Calculations on the intermediate in the aqueous cleavage of the Si-Si bond of SiHF2-SiH3 (a cluster model of silicon) by acid hydrolysis with H3O⁺ (3 further explicit waters, etchant at 1 mol/L, associative path; at this point: adduct) with ωB97M-V/SMD//B3LYP-D4 yield a Si-Si WBO (bond to leaving group) of 0.92, an IAO net charge q(Si) of the central atom of 1.31 e, an IAO charge on the leaving Si of 0.30 e and a Wiberg index of the Si–O bond just formed of 0.62.
Calculations on the first transition state in the aqueous oxidation of the Si-Si bond of Si(SiH3)F2-SiH3 (a cluster model of silicon) by H2O2 (2 further explicit waters, etchant at 1 mol/L, multistep oxidation; at this point: Si-O forms and H transfer) with ωB97M-V/SMD//B3LYP-D4 yield a Si-Si WBO (bond to leaving group) of 0.91, an IAO net charge q(Si) of the central atom of 1.14 e, an IAO charge on the leaving Si of 0.32 e and a Wiberg index of the developing Si···O bond of 0.40.